Calculated properties

Formula & Space group & Functional & Remark & Formation enthalpy [eV atom⁻¹] \\
\hline
CdHg3Te4 & I-42m & PET-OMat-S (machine-learned potential) & - & -0.23 \\
SrCd$_{4}$Se$_{2}$S$_{3}$ & Immm & DFT (LDA) & doubtful: it includes the strain energy of another functional's geometry & -0.82 \\